DFT results

## YGaN2 (yttrium gallium nitride) in P-4m2, tetragonal
LAK results
mean electron effective mass: 0.24 m_e

## rock-salt ZrN in Fm-3m, at 16 GPa
r²SCAN results
phonon-limited resistivity at 300 K: 11.4 μΩ cm
experiment: ZrN (fcc, Fm-3m) at ambient pressure: resistivity 21 μΩ cm